Simulation summary

Compound	Symmetry	Theory	Computed band gap [eV]
Pt-Au compound Pt5Au	P4/mmm, No. 123	HSE06	0.0